Calculated properties

Si vacancy near the interface of nitrided SiO₂ on the polar faces of 4H-SiC, 3.2 Å into the 4H-SiC from interface 1, the Si face, (0001), of 4H-SiC against nitrided SiO2, at a site bonded to 4 C by HISS (remark: one site in one model; a metastable level in HSE06; the same calculation in HSE06 missed its lab check) -> thermodynamic transition level ε(-1/-2) relative to the 4H-SiC valence band maximum 2.58 eV